## AlCuCoRu (No. 216)
r2SCAN results
remark: doubtful: it includes the strain energy of another functional's geometry
formation energy: -0.07 eV per atom

## lead monoxide (No. 225)
LDA results
formation energy: -1.15 eV per atom
observed: PbO (α, tetragonal, P4/nmm): formation enthalpy -219 kJ/mol

## AlGaAs₂ (No. 156), P3m1 ordered phase, 17% dissimilar pairs
r2SCAN+D3(BJ) results
formation energy: -0.51 eV per atom

## Mo₂WNbSe₈ (No. 187)
rev-vdW-DF2 results
formation energy: -0.69 eV per atom